Simulation summary

Crystal	System	Theory	Remark	Barrier height ΔE‡ referenced to the adsorbed reactant state [eV]	ΔE‡ relative to separated reactants [eV]	Reverse activation barrier Ea,r with respect to the adsorbed products [eV]
α-cristobalite SiO2(101) with 4.9 single silanols per nm²	reaction O-SiH3* + Me2NNH2 → O-SiH2(NHNMe2)* + H2 (co-reactant's ligand exchange; following O-H* + SiH3(NiPr2) → O-SiH3* + HNiPr2; the grafted Si is bonded to one O of the surface), 1.63 nm² cell	HSE06-D3(BJ)//r2SCAN+rVV10	r2SCAN+rVV10 missed its lab check on barriers	1.49	0.55	1.47